## GaInSeTe [R3m], two-dimensional crystal, 3-layer slab
PBE+D3(BJ) results
remark: doubtful
electron affinity (EA): 4.6 eV

## PtS$_{2}$ [P$\bar{3}$m1], two-dimensional crystal, 1-layer-thick film
PBE results
electron affinity (EA): 4.6 eV